First-principles data

Crystal  Symmetry  Theory  Volume [Å³/atom]
SnAlAgS4  I-4  BEEF-vdW  25.3